HSE06 hybrid DFT gives a (110) slab of TiMoGe4 in F222 (t_film = 8.5 Å) a calculated smallest direct gap of 0.351 eV.
BEEF-vdW gives a (100) slab of Y2RuF2 in I4/mmm (t_film = 3.5 Å) a calculated bandgap energy of 0.00 eV.
DFT (PBEsol) gives an Au substitutional on Pt (AuPt) (site 3 of 4) in MnFe4Pt4Ni in P4mm (x_Au = 6.25%) (remark: not the ground state) a DOS within ~0.4 eV of EF of 0.827 states/eV per atom, a spin polarisation near the Fermi level of -32.53 %, a total magnetization of the cell of 68.89 μ_B and a largest local magnetic moment (spin contribution) of 3.461 μ_B.
DFT (PBEsol) predicts that Fr2Tl3I5 in C2/m has a B0 of 12 GPa.
HLE17 gives LuPtAs in P6_3/mmc a DOS within ~0.4 eV of EF of 0.206 states/eV per atom.
HSE06 hybrid DFT predicts that PbCuF4 in C2/m (remark: doubtful: it includes the strain energy of another functional's geometry) has a heat of formation of -2.13 eV atom⁻¹.
HISS gives a (101) slab of MnFe2F8 in I-42m (t_film = 13.0 Å) (remark: not the ground state) a largest local magnetic moment (spin contribution) of 4.490 μ_B.
HSE06 hybrid DFT gives ordered Cu2Si0.5Ge0.5S3 in P1 a heat of formation of -0.50 eV atom⁻¹.